Calculated properties

When Mn9Nb6Zr2Si2 in P-6m2, hexagonal is calculated with r2SCAN, the volume is 15.3 Å³ per atom.
We ran PBEsol on the (110) surface of α-MoSi2 in I4/mmm and found that its surface energy is 2.44 J/m².
When GeRuO4 in I41md, tetragonal is calculated with r2SCAN, the shear modulus is 134 GPa and the Young's modulus is 344 GPa.
When CrTiO4 in P21/c is calculated with r2SCAN, the magnetic moment is 0.33 μB per atom.